Calculated properties

Q: What does r²SCAN give for ZrGa4 (Cmmm, No. 65)?
A: The volume is 17.2 Å³/atom.

Q: What does r2SCAN+rVV10 give for CaGa2As2 (R-3m, No. 166)?
A: The density is 4.83 g/cm³, the energy above competing phases is -22 meV/atom and the cohesive energy is 3.65 eV/atom.
When CaGa2As2 (trigonal) is measured, the density is 4.793 g/cm³ (200 K, calculated from X-ray cell).